Calculated properties

- orthorhombic Mo2C, dilute solid solution of uranium: r2SCAN heat of solution of uranium on the molybdenum sublattice 1.23 eV, solution energy of U on the Mo site at saturation 2.03 eV, volume change per U atom substituting for Mo 9.1 Å3